{"formula": "trigonal Sn2Cd2CaSr", "sg": "P3m1, No. 156", "case": "at the lattice parameters of SrCaZn2Sn2", "xc": "PET-OMAD-S (machine-learned potential)", "minimum optical phonon frequency ω_min at the Γ point (imaginary modes negative) [cm⁻¹]": 81.92}
{"formula": "orthorhombic ScCN2F", "sg": "Cmcm, No. 63", "xc": "LDA", "bulk modulus B [GPa]": 108}